Within optB88-vdW//r²SCAN+rVV10, the reaction N-H* + Ru(EtCp)(NC4H4) → N-Ru(EtCp)* + pyrrole (Ru(EtCp)(NC4H4) = (ethylcyclopentadienyl)(pyrrolyl)ruthenium) at a full inhibitor layer of acetic acid (bound by AcOH + NH2* → C2H3O2* + NH3; 4.3 per nm²) on amorphous Si3N4 surface with 4.3 NH2 nm⁻² and 4.3 NH nm⁻² (A = 1.16 nm² per cell) (remark: not checked against measurements; its edge-sharing tetrahedra may be unusually reactive; one patch of a glass that a learned potential made; the slab has a lower form) is found to have a transition-state energy relative to the separated reactants of 1.15 eV, an activation energy E_a referenced to the adsorbed state of 2.20 eV, a transition-state destabilization by the inhibitor (positive if raised), inhibited minus uninhibited surface at their respective best sites of 1.10 eV, a final-state energy with products adsorbed, relative to reactants at infinite separation of 0.43 eV and a reaction energy between isolated reactants and isolated products of 1.59 eV.